Sr4N2Te [Cmcm] by r²SCAN+rVV10 (remark: has imaginary modes) → minimum phonon frequency (negative if imaginary) -45 cm^-1, largest phonon frequency in the Brillouin zone 444 cm^-1, highest zone-center longitudinal optical phonon frequency 444 cm^-1
pyrargyrite (silver thioantimonite) [R3c] by r2SCAN (remark: has imaginary modes) → minimum phonon frequency (negative if imaginary) -13 cm^-1, largest phonon frequency in the Brillouin zone 335 cm^-1
LuWO4 [I4_1/a] by r²SCAN+U (remark: has imaginary modes) → minimum phonon frequency (negative if imaginary) -61 cm^-1, largest phonon frequency in the Brillouin zone 842 cm^-1
SrAsSe2F [P4/nmm] by r²SCAN+rVV10 (remark: has imaginary modes) → minimum phonon frequency (negative if imaginary) -201 cm^-1, largest phonon frequency in the Brillouin zone 401 cm^-1, highest zone-center longitudinal optical phonon frequency 400 cm^-1
Sr2Ca(PO4)2 [R-3m] by r2SCAN (remark: has imaginary modes) → minimum phonon frequency (negative if imaginary) -55 cm^-1, largest phonon frequency in the Brillouin zone 1198 cm^-1, highest zone-center longitudinal optical phonon frequency 1197 cm^-1
Ba2Ca2BiSbS [I4mm] by r²SCAN+rVV10 (remark: has imaginary modes) → minimum phonon frequency (negative if imaginary) -39 cm^-1, largest phonon frequency in the Brillouin zone 398 cm^-1, highest zone-center longitudinal optical phonon frequency 398 cm^-1
YAuTe2 [Amm2] by r²SCAN+rVV10 (remark: has imaginary modes) → minimum phonon frequency (negative if imaginary) -78 cm^-1, largest phonon frequency in the Brillouin zone 188 cm^-1
cubic Sr2NiWO6 [Fm-3m] by r²SCAN+U (remark: has imaginary modes) → minimum phonon frequency (negative if imaginary) -119 cm^-1, largest phonon frequency in the Brillouin zone 875 cm^-1
BaPtP2O7 [Pnma] by r2SCAN (remark: has imaginary modes) → minimum phonon frequency (negative if imaginary) -20 cm^-1, largest phonon frequency in the Brillouin zone 1262 cm^-1, highest zone-center longitudinal optical phonon frequency 1262 cm^-1
C4H8Cl3MnN [Cmc2_1] by r²SCAN+rVV10 (remark: has imaginary modes) → minimum phonon frequency (negative if imaginary) -85 cm^-1, largest phonon frequency in the Brillouin zone 3396 cm^-1, highest zone-center longitudinal optical phonon frequency 3396 cm^-1
zirconium tungstate [P-3m1] by r²SCAN+rVV10 (remark: has imaginary modes) → minimum phonon frequency (negative if imaginary) -39 cm^-1, largest phonon frequency in the Brillouin zone 1048 cm^-1
HfTi2N4 [Cmcm] by r2SCAN (remark: has imaginary modes) → minimum phonon frequency (negative if imaginary) -30 cm^-1
Bi2ScGaO6 [P21/c] by r2SCAN (remark: has imaginary modes) → minimum phonon frequency (negative if imaginary) -34 cm^-1, largest phonon frequency in the Brillouin zone 642 cm^-1
CuNiRhF6 [P4_2nm] by r²SCAN+U (remark: has imaginary modes) → minimum phonon frequency (negative if imaginary) -174 cm^-1
Bi2MgO4 [P4_2/mbc] by r2SCAN (remark: has imaginary modes) → minimum phonon frequency (negative if imaginary) -13 cm^-1, largest phonon frequency in the Brillouin zone 703 cm^-1
Ag3AuF6 [P2_1/c] by r2SCAN (remark: has imaginary modes) → minimum phonon frequency (negative if imaginary) -13 cm^-1, largest phonon frequency in the Brillouin zone 566 cm^-1, highest zone-center longitudinal optical phonon frequency 566 cm^-1
Ba3Zn6Si4TeO20 [C2/m] by r2SCAN (remark: has imaginary modes) → minimum phonon frequency (negative if imaginary) -19 cm^-1, largest phonon frequency in the Brillouin zone 1060 cm^-1, highest zone-center longitudinal optical phonon frequency 1060 cm^-1
Ba3Cr2SbO9 [Ama2] by r²SCAN+U (remark: has imaginary modes) → minimum phonon frequency (negative if imaginary) -160 cm^-1
GdB12H12 [Cc] by r2SCAN (remark: has imaginary modes) → minimum phonon frequency (negative if imaginary) -339 cm^-1, largest phonon frequency in the Brillouin zone 2674 cm^-1
Tl5Nb2S4Cl9 [Immm] by r²SCAN+rVV10 (remark: has imaginary modes) → minimum phonon frequency (negative if imaginary) -46 cm^-1, largest phonon frequency in the Brillouin zone 595 cm^-1
molybdenum(VI) oxide [Cmcm] by r²SCAN+rVV10 (remark: has imaginary modes) → minimum phonon frequency (negative if imaginary) -289 cm^-1, largest phonon frequency in the Brillouin zone 1071 cm^-1, highest zone-center longitudinal optical phonon frequency 1071 cm^-1
TiCoGe [P-62m] by r2SCAN (remark: has imaginary modes) → minimum phonon frequency (negative if imaginary) -24 cm^-1, largest phonon frequency in the Brillouin zone 333 cm^-1
AlCr3VSe8 [R3m] by r2SCAN (remark: has imaginary modes) → minimum phonon frequency (negative if imaginary) -331 cm^-1, largest phonon frequency in the Brillouin zone 346 cm^-1
LaNiSb [P63/mmc] by r2SCAN (remark: has imaginary modes) → minimum phonon frequency (negative if imaginary) -14 cm^-1, largest phonon frequency in the Brillouin zone 221 cm^-1
Y4Si2O7S3 [I41/amd] by r2SCAN (remark: has imaginary modes) → minimum phonon frequency (negative if imaginary) -24 cm^-1, largest phonon frequency in the Brillouin zone 1061 cm^-1, highest zone-center longitudinal optical phonon frequency 1061 cm^-1
Lu2TiO5 [Cmcm] by r2SCAN (remark: has imaginary modes) → minimum phonon frequency (negative if imaginary) -106 cm^-1, largest phonon frequency in the Brillouin zone 813 cm^-1, highest zone-center longitudinal optical phonon frequency 813 cm^-1
Sn6SiO8 [F-43m] by r2SCAN (remark: has imaginary modes) → minimum phonon frequency (negative if imaginary) -89 cm^-1, largest phonon frequency in the Brillouin zone 860 cm^-1, highest zone-center longitudinal optical phonon frequency 860 cm^-1
Bi2Sn2S5 [P-3m1] by r²SCAN+rVV10 (remark: has imaginary modes) → minimum phonon frequency (negative if imaginary) -47 cm^-1, largest phonon frequency in the Brillouin zone 259 cm^-1
Zn2OF2 [Ibam] by r2SCAN (remark: has imaginary modes) → minimum phonon frequency (negative if imaginary) -43 cm^-1, largest phonon frequency in the Brillouin zone 695 cm^-1
bcc bismuth by r²SCAN+rVV10 (remark: has imaginary modes) → minimum phonon frequency (negative if imaginary) -45 cm^-1, largest phonon frequency in the Brillouin zone 72 cm^-1
Mn2ScO5 [Pbam] by r²SCAN+U (remark: has imaginary modes) → minimum phonon frequency (negative if imaginary) -58 cm^-1, largest phonon frequency in the Brillouin zone 750 cm^-1, highest zone-center longitudinal optical phonon frequency 749 cm^-1
CsNdTa2O7 [P4/mmm] by r2SCAN (remark: has imaginary modes) → minimum phonon frequency (negative if imaginary) -154 cm^-1, largest phonon frequency in the Brillouin zone 934 cm^-1